Simulation summary

isolated W_ad on Cu(110) (biaxial tension, ε = 3%)
functional: r²SCAN+rVV10
remark: the adatom is metastable, as it's lower once it enters or rearranges the surface; functionals disagree on its spin
energy change on exchange with a top-layer atom: -0.943 eV

Y adatom on Pd(100)
functional: PBEsol
energy change on exchange with a top-layer atom: -0.288 eV

Re adatom on Au(111)
functional: r²SCAN+rVV10
energy change on exchange with a top-layer atom: -1.505 eV

Al adatom on Rh(100)
functional: r²SCAN+rVV10
remark: the program warned about an electronic state
energy change on exchange with a top-layer atom: 0.275 eV

lone Co adatom on the Si-alloyed Ta(110) surface, with Si in 25% of top-layer sites
functional: r²SCAN+rVV10
remark: the adatom is metastable, as it's lower once it enters or rearranges the surface; probably depends on the cell's size; the added element's arrangement is assumed
energy change on exchange with a top-layer atom: -0.278 eV

lone W adatom on the In-alloyed Al(111) surface, with In in 25% of top-layer sites
functional: r²SCAN+rVV10
remark: the adatom is metastable, as it's lower once it enters or rearranges the surface; functionals disagree on its spin; the added element's arrangement is assumed
energy change on exchange with a top-layer atom: -3.227 eV

a single Sb adatom on Mo(211)
functional: r²SCAN+rVV10
remark: the slab's magnetism may be an artefact
energy change on exchange with a top-layer atom: 1.389 eV

Bi adatom on Fe(100)
functional: RPBE
energy change on exchange with a top-layer atom: 1.034 eV

Rh adatom on Ni(100)
functional: RPBE
energy change on exchange with a top-layer atom: -0.152 eV